Task: estimate the PBE+U result for TiPO₄ (space group Cmcm) ((010)-plane biaxial strain: +0.5%).
Answer: calculated band gap 0.0 eV

Q: What does r2SCAN meta-GGA give for Ga₂BP₃ (space group Imm2) (pressurized to 20 GPa)?
A: The calculated band gap is 0.7 eV.

Task: estimate the HSEsol result for La₄MnOS₆ (space group P6₃mc) (remark: not the ground state).
Answer: calculated band gap 3.2 eV

Experiment gives ScYO3 (phase not stated) a band gap of 5.8 eV (film, co-sputtered on Ge).
Q: What does HSEsol give for ScYO₃ (space group R3c) (constrained to the ScBiO₃ lattice)?
A: The calculated band gap is 5.7 eV.

Q: What does AM05 give for Ba₂AgSb (space group Fm-3m) (+3.38% [110]/[001] shear strain) (remark: doubtful: the k-points may have missed a band edge, or a crossing of bands)?
A: The calculated band gap is 0.2 eV.

Task: estimate the PBE+D3(BJ) result for Hf₂TaS₅Se (space group P3m1) (uniaxial strain ∥ [1-100]: +3%).
Answer: calculated band gap 0.0 eV

As measured, unstrained ZnS (sphalerite, F-43m) has a band gap of 3.6 eV (at Γ).
Task: estimate the GW (G₀W₀@PBEsol) result for zincblende ZnS (space group F-43m) ((001)-plane biaxial strain: -1%).
Answer: calculated band gap 3.3 eV

Q: What does PBE+D3(BJ) give for SnPtS₂Se₂ (space group P-3m1)?
A: The calculated band gap is 0.3 eV.

Q: What does HSE03 give for TiSnS₄ (space group I-4) (uniaxial strain ∥ [001]: +3%)?
A: The calculated band gap is 1.6 eV.

Experiment gives In0.5Ga1.5O3 (alloy) a band gap of 4.55 eV (film).
Q: What does HSE06@PBE give for ordered In₀.₅Ga₁.₅O₃ (space group R3) (+2.4% strain along the [0001] axis, no transverse cell relaxation)?
A: The calculated band gap is 3.2 eV.

In experiments on In0.5Al0.5P (alloy, F-43m), the smallest direct gap is 2.61 eV (film, 6e+17 carriers per cm³, p-type cladding layer in laser structure, photoreflectance).
Q: What does PBE0@PBE give for CuPt-type In₀.₅Al₀.₅P?
A: The calculated band gap is 2.7 eV.

Task: estimate the DFT (PBEsol) result for Ba2TiSnO6 (space group P4/mmm) (+0.8% biaxial strain in the (100) plane).
Answer: calculated band gap 1.8 eV

Task: estimate the DFT (PBE) result for SnGeSTe (space group Cm) (-3% uniaxial strain along [010], other dimensions held).
Answer: calculated band gap 0.3 eV

Q: What does HSE06@PBE give for Rb2Ge2Cl3Br3 (space group P-4m2) (on the lattice of Cs2Ge2Cl3Br3)?
A: The calculated band gap is 1.0 eV.

Task: estimate the HSE06 hybrid DFT result for ordered Hg₀.₅Zn₀.₅Se (space group P6₃mc).
Answer: calculated band gap 0.5 eV

Q: What does r2SCAN meta-GGA give for ZrTiWSi₆ (space group P2) ((001)-plane biaxial strain: +1.5%)?
A: The calculated band gap is 0.0 eV.

Task: estimate the PBE0@PBE result for cubic perovskite CaZrO₃.
Answer: calculated band gap 5.9 eV

Task: estimate the PBE0@PBE result for BaSrZr₂O₆ (space group Amm2) (+1.5% strain along the [010] axis, no transverse cell relaxation).
Answer: calculated band gap 5.8 eV

Q: What does GFN1-xTB (tight binding) give for Ge₅Si₂C₃ (space group R3m) (+2.4% [0001]/[11-20] shear strain)?
A: The calculated band gap is 0.0 eV.

Q: What does GW (G₀W₀@PBE) give for BiAsSe2Te (space group R3m)?
A: The calculated band gap is 0.6 eV.

When unstrained NaNO2 (Imm2) is measured, the optical gap is 3.14 eV (293 K).
Q: What does GW (G₀W₀@PBE) give for ferroelectric NaNO₂ (+1.6% strain along the [010] axis, no transverse cell relaxation)?
A: The calculated band gap is 6.6 eV.

Q: What does DFT-LDA give for TiSiN2O (space group P21) (+4.5% biaxial strain in the (001) plane, other dimensions held)?
A: The calculated band gap is 2.1 eV.

Q: What does HSE06@PBE give for Pb₂GeSiO₈ (space group C2/m) (remark: doubtful: the step to a band edge, which was taken from another method's bands, may not hold here)?
A: The calculated band gap is 0.2 eV.

Q: What does r2SCAN meta-GGA give for LiCaCrF6 (space group P-31c) (spins ferromagnetic)?
A: The calculated band gap is 3.6 eV.